First-principles data

Formula & Space group & System & Functional & Result \\
\hline
ordered TiS$_{1.5}$Se$_{0.5}$ & - & nanosheet, in the Hf$_2$S$_3$Se lattice & hybrid DFT (HSE06) & IP 6.57 eV \\
hexagonal WPBr & P-6m2 & - & PBE+D3(BJ) & atomic volume 17.7 Å^3/atom \\